{"compound": "trigonal Sc₂O₂Se", "space_group": "P3̄m1, #164", "method": "GGA-PBEsol", "Debye temperature derived from elastic moduli [K]": 545.7}